Calculated properties

compound & system & theory & remark & reaction energy [eV] \\
\hline
a Si dangling bond (backed by two Si and one O) near the interface of HfO2 on Si(001) & 0.6 Å into the Si from interface 2, the lower (001) face of Si against HfO2, total charge 0, reaction: Si• + H2O → Si-OH + H & HSE06 & one path at one site in one model; the released atom ends up bonded, not free; an end point may not be fully relaxed; the path dips below its start; not checked against measurements & -0.46 \\
V_O near the interface of SiO$_2$ on Si$_{0.75}$Ge$_{0.25}$(001), Si$_{0.75}$Ge$_{0.25}$ lattice-matched in plane to Si & 0.1 Å into the amorphous SiO2 from interface 1, total charge +1, reaction: Si-H-Si → Si-Si + H on a nearby anion & HISS & one path at one site in one model; not checked against measurements & 0.82 \\
O vacancy near the interface of SiO$_2$ on the polar faces of Al$_{0.25}$Ga$_{0.75}$N & 5.9 Å into the amorphous SiO2 from interface 1, the metal face, (0001), of Al0.25Ga0.75N against SiO2, total charge 0, reaction: among the atoms of Si-Si + H2, a step that breaks H-H and forms Si-H and Si-H & HISS & one path at one site in one model; may include a change elsewhere in the stack; the reactants have a lower arrangement; not checked against measurements & -3.28 \\
O vacancy near the amorphous La$_2$O$_3$/amorphous SiO$_2$ interface & 1.2 Å into the amorphous SiO2 from interface 1, total charge 0, reaction: Si-Si + H2O → Si-OH + H-Si & r2SCAN+rVV10 & one path at one site in one model; the reactants have a lower arrangement; not checked against measurements & -1.48 \\
gallium dangling bond back-bonded to three nitrogen atoms near the interface of SiO$_2$ on polar GaN faces & 0.7 Å into the GaN from interface 1, the Ga face, (0001), of GaN against SiO2, total charge 0, reaction: among the atoms of Ga-H + HF, a step that breaks Ga-O and F-H and forms Ga-F and H-H & HSE06 & one path at one site in one model; the H2 is bound to the site; an end point may not be fully relaxed; the path dips below its end; not checked against measurements & -0.57 \\
an O vacancy near the interface of nitrided SiO2 on the polar faces of 4H-SiC & 2.3 Å into the amorphous SiO2 from interface 1, the Si face, (0001), of 4H-SiC against nitrided SiO2, total charge +1, reaction: Si-H-Si → Si-Si + H on a nearby anion & HISS & one path at one site in one model; the products have a lower arrangement; not checked against measurements & 1.52 \\
an O dangling bond (backed by two Hf) near the interface of amorphous HfO2 on monolayer WSe2 & 1.2 Å into the amorphous HfO2 from interface 2, total charge 0, reaction: O-H + H′2 → O-H′ + HH′ & HSE06+D3(BJ) & one path at one site in one model; an end point may not be fully relaxed; the path dips below its start; not checked against measurements & 0.00 \\
O vacancy near the amorphous Al$_2$O$_3$/amorphous SiO$_2$ interface & 5.2 Å into the amorphous Al2O3 from interface 1, total charge 0, reaction: among the atoms of the O vacancy + H2, a step that breaks Al-O, Al-H, Al-H, Al-O, Al-H and Al-O and forms Al-O, Al-O, Al-O and Al-H & HSE06 & one path at one site in one model; the products have a lower arrangement; the end differs between HSE06 and r2SCAN; not checked against measurements & 0.21 \\
nitrogen vacancy near the interface of (0001)-oriented GaN with HfO$_2$ & 1.5 Å into the GaN from interface 1, the Ga face, (0001), of GaN against HfO2, total charge +2, reaction: H in the N vacancy → the vacancy + H on a nearby anion & HSE06 & one path at one site in one model; an end point may not be fully relaxed; the path dips below its start; the reactants have a lower arrangement; the products have a lower arrangement; not checked against measurements & 1.09 \\
ordinary Hf-O bond near the o-phase Hf$_{0.5}$Zr$_{0.5}$O$_2$(100)/a-Al$_2$O$_3$ interface & 0.0 Å into the amorphous Al2O3 from interface 1, total charge 0, reaction: among the atoms of Hf-O + H2O, a step that breaks Al-O, Al-O, Al-O and O-H and forms Zr-O, Hf-O, Al-O, Al-O, Al-O and O-H & HSE06 & one path at one site in one model; not checked against measurements & 0.03 \\
N vacancy near the amorphous Al$_2$O$_3$/amorphous Si$_3$N$_4$ interface & 0.3 Å into the amorphous Si3N4 from interface 1, total charge +1, reaction: among the atoms of the N vacancy + H2, a step that breaks Si-Si, Al-O, Al-O and H-H and forms Si-H, Si-H, Al-O and Al-H & r2SCAN & one path at one site in one model; not checked against measurements & -0.44 \\
interfacial As dangling bond (two Ga and one As back-bond) in Al$_2$O$_3$ on As-terminated GaAs(001) & 1.6 Å into the GaAs from interface 2, the lower As-terminated (001) face of GaAs against Al2O3, total charge 0, reaction: As-H + H′2 → As-H′ + HH′ & r2SCAN & one path at one site in one model; an end point may not be fully relaxed; the path dips below its end; not checked against measurements & 0.00 \\
In dangling bond on an In atom backed by two As and two O, near the interface of Al$_2$O$_3$ with In-terminated InAs(001) & 1.0 Å into the InAs from interface 1, the upper cation-terminated (001) face of InAs against Al2O3, total charge 0, reaction: In-H → bare In + H in a nearby bond & HISS & one path at one site in one model; the atom ends bonded to another, not bare; the bonds that change differ from those named; an end point may not be fully relaxed; the path dips below its start; not checked against measurements & 0.28 \\
a Ga dangling bond (backed by two As and one O) near the interface of Al2O3 on cation-terminated In0.5Ga0.5As(001) & 0.5 Å into the In0.5Ga0.5As from interface 2, the lower cation-terminated (001) face of In0.5Ga0.5As against Al2O3, total charge 0, reaction: among the atoms of Ga-H + HCl, a step that breaks Ga-H, Al-O, Al-O and O-H and forms Ga-Cl, In-Cl and H-H & HISS & one path at one site in one model; an end point may not be fully relaxed; the start differs between HSE06 and r2SCAN; not checked against measurements & -0.71 \\
O vacancy near the amorphous ZrO$_2$/amorphous Al$_2$O$_3$ interface & 1.9 Å into the amorphous Al2O3 from interface 1, total charge +2, reaction: H in the O vacancy + H on a nearby anion → the vacancy + H2 & r2SCAN & one path at one site in one model; an end point may not be fully relaxed; the reactants have a lower arrangement; the products have a lower arrangement; not checked against measurements & 0.07 \\